Simulation summary

Task: estimate the r²SCAN result for the (110) As2Pd8Pt surface (No. 12) (11.5-Å-thick slab).
Answer: WF 4.7 eV

Q: What does r²SCAN give for a sheet of I2OTa?
A: The lattice parameter a is 3.873 Å, the b is 7.491 Å and the geometric thickness (center to center of the outermost atoms) is 4.626 Å.

Q: What does GGA-PBEsol give for a (100) film of Ca4GeS5 (slab thickness of about 9 Å, indexed in the ordered cell, Ca atoms nearest the surface replaced with Pb)?
A: The mean nearest-neighbour (NN) spacing is 2.615 Å, the geometric thickness (center to center of the outermost atoms) is 7.870 Å and the shortest interatomic distance between a substituted site and the remainder of the film is 2.772 Å.

Q: What does r2SCAN+D3(BJ)-ATM give for the (100) NbPd8 surface (No. 139) (12.4-Å-thick slab) (remark: doubtful: it includes the strain energy of another functional's geometry)?
A: The specific surface energy is 2.2 J/m2.

Q: What does HSE give for the (100) Cs2I3Rb surface (No. 71) (10.6-Å-thick slab)?
A: The theoretical energy band gap is 4.4 eV.

Q: What does r²SCAN give for a substitutional Al impurity at the Si site (3-fold site) in FeSc2Si2 (No. 12) (substitution level 1/12)?
A: The ΔE_sub is 1.2 eV.

Q: What does BEEF-vdW give for N2WY (No. 62) (remark: doubtful: it includes the strain energy of another functional's geometry)?
A: The heat of formation is -1.0 eV per atom.

Task: estimate the r²SCAN result for the (010) Mg6SSe5 surface (No. 12) (11.5-Å-thick slab).
Answer: specific surface energy 0.8 J/m2

Task: estimate the r²SCAN result for a substitutional Na impurity at the Ru site in rutile-type O2Ru (substitution level 1/8).
Answer: ΔE_sub 0.2 eV

Task: estimate the PET-OMat-S (machine-learned potential) result for a neutral Si-on-C antisite (next to 1 C) in CSi (No. 38) (C-rich environment, 48 atoms per supercell).
Answer: energy of formation 0.7 eV

Q: What does HSE give for the (100) surface of BaSrRu2O6 (I-42m) (5.6 Å film)?
A: The net spin moment is 0.4 μ_B/atom.

Task: estimate the HSE12s result for a substitutional Pd impurity at the Co site (site 2 of 2) in Al4Co2CuNi (No. 25) (substitution level 1/8).
Answer: DOS near EF (about ±0.4 eV) 0.204 states/eV per atom

Q: What does HSE give for stannite CoCu2Se4Sn?
A: The theoretical max. energy gap near EF is 1.051 eV, the theoretical energy gap between occupied and unoccupied states is 1.051 eV and the maximum site-projected spin moment is 2.529 Bohr magnetons.

Task: estimate the HSE result for the (10-10) CoFe3Ta2 surface (No. 194) (12.2-Å-thick slab).
Answer: WF 4.2 eV

Q: What does PET-MAD-S 1.6 (machine-learned potential) give for the (010) NbW2 surface (No. 65) (13.5-Å-thick slab)?
A: The specific surface energy is 2.8 J/m2.

Q: What does r2SCAN+SOC give for the (11-20) Al6Cu2Ru surface (No. 164) (8.1-Å-thick slab)?
A: The DOS near EF (about ±0.2 eV) is 0.439 states/eV per atom.

Task: estimate the HSEsol result for GaPt6Ta (No. 123).
Answer: DOS near EF (about ±0.4 eV) 0.176 states/eV per atom

Task: estimate the r²SCAN result for a neutral Li vacancy (12-fold site) in BrLi10N3 (No. 187) (28-atom host supercell).
Answer: theoretical max. energy gap near EF 1.184 eV and theoretical energy gap between occupied and unoccupied states 0.304 eV

Q: What does EAM (force field) give for the (110) surface of Co3Al (Fm-3m) (5.9 Å film)?
A: The specific surface energy is 2.6 J/m2.

Q: What does MS-PBEl give for Ca substituting for Ba in Ba2BiI (R-3m) (1 in 14) (remark: doubtful: it includes the strain energy of another functional's geometry)?
A: The ΔE_sub is 0.6 eV.

Task: estimate the r²SCAN result for Ga substituting for Al (4-fold site) in Ba5InAl5 (P-6m2) (1 in 15) (remark: doubtful: the cells may differ in a second way, such as a distortion that only some of them made, so their differences needn't come from the stated change).
Answer: lattice parameter a 6.143 Å, unit-cell edge length c 11.21 Å, average of the 4 shortest interatomic distances from the doping site 2.662 Å and volume change per atom 0.608 %

Task: estimate the MS-B86bl result for a substitutional Cl impurity at the O site (site 3 of 4) in LiO8Sb3 (No. 14) (3.12% Cl substitution).
Answer: theoretical max. energy gap near EF 1.338 eV and theoretical energy gap between occupied and unoccupied states 0.000 eV

Task: estimate the r²SCAN result for the (010) surface of YPd3Au4 (Immm) (10.3 Å film).
Answer: DOS near EF (about ±0.2 eV) 0.324 states/eV per atom

Q: What does DD-RSH-CAM give for a substitutional W impurity at the Ni site in Ni2O4Si spinel (25% W substitution)?
A: The theoretical max. energy gap near EF is 3.669 eV, the theoretical energy gap between occupied and unoccupied states is 1.563 eV, the total spin magnetic moment of the cell is 8 Bohr magnetons and the maximum site-projected spin moment is 1.860 Bohr magnetons.